First-principles data

In4P2AsSb in Pmm2, point defect As_In× (next to 2 P and 2 Sb), relative to the pure elements, supercell of 32 atoms | PET-OMAD-S (machine-learned potential) | defect formation energy: 1.2 eV
magnesium zinc cadmium oxide (Mg4ZnCdO6) in Pm | r2SCAN | G_Hill: 95.74 GPa | modulus of elasticity (Hill average): 240.6 GPa | highest phonon frequency at q = 0 for the cell used in the calculation: 619.2 1/cm | ΔH_mix relative to Mg2ZnO3 (P21/m) and Mg2CdO3 (P21/m): 16.07 meV per atom | Poisson's ratio (Voigt–Reuss–Hill average): 0.257 | polycrystalline P-wave velocity: 7.561 km s⁻¹
iron cobalt boride (FeCoB2) in Pmn2_1, (100) slab, 4.5 Å thin film | PBEsol | mean NN distance: 1.930 Å | distance between the top and bottom atomic planes of the slab: 2.942 Å | min. internuclear distance: 1.798 Å
B1 calcium telluride, point defect Br_Te, 1 of 16 replaced | SevenNet-l3i5 (machine-learned potential) | energy of substitution: -0.8 eV
SnGeO4 in Pmn2_1, point defect Bi_Ge, 1 of 4 replaced | LDA | calculated largest energy gap near the Fermi level: 0.369 eV | calculated highest occupied to lowest unoccupied eigenvalue gap: 0.000 eV
Al3As2P in I-4m2 | PET-MAD-S 1.6+D3(BJ) (machine-learned potential) | highest phonon frequency at q = 0 for the cell used in the calculation: 435.4 1/cm
YNbO4 in P2/c | SevenNet-0 (machine-learned potential) (remark: without LO-TO splitting) | highest-frequency Γ mode without LO–TO splitting: 762 1/cm; vs expt.: YNbO4 (M fergusonite (monoclinic), C2/c): highest zone-centre phonon 832 cm⁻¹ (Raman-active modes only, Raman spectroscopy)
Pt4GeSi3 in Pmc2_1, point defect Si_i×, relative to the pure elements, supercell of 32 atoms | PBEsol | defect formation energy: 3.6 eV
Sr3Sc2Cu2O5S2 in I4/mmm, As substituting for S, 1 in 4 | vdW-DF-C09 | calculated largest energy gap near the Fermi level: 1.986 eV | calculated highest occupied to lowest unoccupied eigenvalue gap: 0.000 eV; vs expt.: Sr3Sc2Cu2O5S2 (I4/mmm): band gap 3.14 eV (undoped)
Ta3Nb5N8 in Pm, neutral N vacancy (site 3 of 4), 32-atom cell, from the pure elements | r2SCAN (remark: doubtful: it includes the strain energy of another functional's geometry) | defect formation energy: 3.1 eV
Bi3SbTe6 in Cm, point defect Va_Bi× (site 1 of 3), relative to the pure elements, supercell of 30 atoms | r2SCAN+D3(BJ) | defect formation energy: 2.7 eV
niobium tungsten telluride (NbWTe4) in P-6m2, point defect Va_Te× (next to 3 Nb), relative to the pure elements, supercell of 24 atoms | rev-vdW-DF2 | defect formation energy: 2.1 eV